First-principles data

compound & system & method & remark & log10(equilibrium coverage) of the molecularly adsorbed species at 250 °C, as a fraction of sites and with reactions neglected \\
\hline
model of the native oxide film on cobalt, wurtzite CoO(0001) with bridging OH at a surface density of 5.7 nm⁻² & HfCl4 adsorbed on a full inhibitor layer of butanethiol (bound by BuSH + OH* → C4H9S* + H2O; 5.7 per nm²), 1.40 nm² cell, gas at 10 Pa & transition-state theory on r²SCAN+rVV10 & not checked against measurements; with estimated vibrations & -10.3 \\